Simulation summary

r²SCAN predicts that platinum incorporated on the gallium sublattice (Pt_Ga) in α-GaN (spin magnetic moments of 2 and 3 μB in charge states +1 and 0, respectively) (remark: from an extrapolated curve; such barriers missed their lab check, and real ones can be far lower) has an Eb,p (classical, CC diagram, q = 0 before capture) of 0.02 eV.
HSE06 gives P on Si's site next to interstitial H in beta-Si3N4 (space group P63/m) (net spin 0 μB at charge +2 and 1 μB at charge +1, in a metastable form at charge +2) (remark: a lower electronic state was found; it has rearranged away from the named sites; one charge is never the lowest (negative U); the pair isn't bound at some charges; the carrier changes its orbital on the way; one vibration describes it poorly; from an extrapolated curve; such barriers missed their lab check, and real ones can be far lower) a classical electron-capture energy barrier from the crossing of the configuration-coordinate curves, initial charge +2 of 0.01 eV, a Marcus-theory energy barrier to electron capture, initial charge +2 of 0.08 eV and a non-radiative hole-capture barrier by Marcus theory, starting from charge state +1 of 0.01 eV.
HSE06 predicts that a defect pair of indium incorporated on the hafnium sublattice and an oxygen vacancy (In_Hf–V_O) in m-HfO2 (on O bonded to 3 Hf at 2.08 Å on average, magnetization 1 μB per cell at charge 0 and 0 μB per cell at charge -1) (remark: one charge is never the lowest (negative U); one vibration describes it poorly; such barriers missed their lab check, and real ones can be far lower) has a classical electron-capture energy barrier from the crossing of the configuration-coordinate curves, initial charge 0 of 0.28 eV and a Marcus-theory energy barrier to electron capture, initial charge 0 of 0.15 eV.
DD-r²SCAN gives a defect pair of magnesium incorporated on the silicon sublattice and a hydrogen interstitial defect (Mg_Si–H_i) in α-quartz SiO2 (spin magnetic moments of 1 and 0 μB in charge states -2 and -3, respectively) (remark: one charge is never the lowest (negative U); the pair isn't bound at some charges; an unsure charge correction; one vibration describes it poorly; such barriers missed their lab check, and real ones can be far lower) a classical electron-capture energy barrier from the crossing of the configuration-coordinate curves, initial charge -2 of 0.38 eV, a Marcus-theory energy barrier to electron capture, initial charge -2 of 0.08 eV and a non-radiative hole-capture barrier by Marcus theory, starting from charge state -3 of 1.66 eV.
HSE06 predicts that calcium incorporated on the zirconium sublattice (Ca_Zr) in monoclinic ZrO2 (space group P21/c) (spin magnetic moments of 1 and 0 μB in charge states -1 and -2, respectively) (remark: one charge is never the lowest (negative U); the carrier changes its orbital on the way; the host also self-traps holes; from an extrapolated curve; such barriers missed their lab check, and real ones can be far lower) has an Eb,p (classical, CC diagram, q = -2 before capture) of 0.02 eV and a non-radiative hole-capture barrier by Marcus theory, starting from charge state -2 of 0.03 eV.
HSE06 gives a defect pair of substitutional boron and substitutional indium (B_Si–In_Si) in diamond cubic Si (spin magnetic moments of 1 and 0 μB in charge states -1 and -2, respectively) (remark: the pair isn't bound at some charges; from an extrapolated curve; such barriers missed their lab check, and real ones can be far lower) an Eb,p (classical, CC diagram, q = -2 before capture) of 0.72 eV.
HSE06 predicts that a defect pair of magnesium incorporated on the silicon sublattice and a carbon vacancy (Mg_Si–V_C) in 4H-SiC (at the h site of C and the k site of Si, spin moment 0 μB in charge state 0 and 1 μB in charge state -1) (remark: such barriers missed their lab check, and real ones can be far lower) has a classical electron-capture energy barrier from the crossing of the configuration-coordinate curves, initial charge 0 of 0.17 eV, a Marcus-theory energy barrier to electron capture, initial charge 0 of 0.10 eV, an Eb,p (classical, CC diagram, q = -1 before capture) of 2.34 eV and a non-radiative hole-capture barrier by Marcus theory, starting from charge state -1 of 1.79 eV.